Computed values

## gaseous IrBr(CO), name: bromo(carbonyl)iridium
binary-encounter-Bethe (BEB) theory on Hartree-Fock orbitals with an ωB97M-V threshold results
remark: not checked against measurements; Hartree-Fock's electronic state may differ from DFT's
total electron impact ionisation cross-section at 70 eV: 12.0 Å²
total electron impact ionisation cross-section at 100 eV: 11.7 Å²
total electron impact ionisation cross-section at 200 eV: 9.36 Å²
total electron impact ionisation cross-section at 500 eV: 5.57 Å²
total electron impact ionisation cross-section at 1000 eV: 3.40 Å²